Calculated properties

rev-vdW-DF2 predicts that the band of the rock of CH3 bonded to N (mixed with the rock of CH3 bonded to C; the higher in wavenumber of 2 such; 3 modes per cell) at the reacting site after the step Si-H* + Hf(NEtMe)4 → Si-Hf(NEtMe)3* + HNEtMe on fully H-covered Si(111) surface (one terminal H per first-layer Si) (1.2 nm² cell) (remark: not checked against measurements; the product may have lower forms) has an absolute IR intensity A per cell (E-field perpendicular to the surface) of 12 km/mol.